Computed values

When Re-doped Σ7 (321)[-111] symmetric tilt grain boundary in bcc Mo (one solute atom per 0.93 nm²) is calculated with DFT-PBEsol (remark: only its sign in r2SCAN was checked against measurements), the effect of solute on work of separation, per solute atom, Rice-Wang (positive = cohesion-enhancing, negative = embrittling), without solute rearrangement to other surface sites is 0.38 eV.
When the H atom at a Σ9 [1-10] asymmetric tilt boundary with (111)/(-1-15) boundary planes in fcc Cu (one solute atom per 1.00 nm²) is calculated with DFT-r2SCAN (remark: only its sign was checked against measurements), the Rice-Wang ΔW_sep per solute, most favorable free-surface site on either side of the fracture (< 0 embrittling) is -0.64 eV and the change in work of separation per unit area (solute at its most stable site on either fracture surface) is -0.10 J m-2.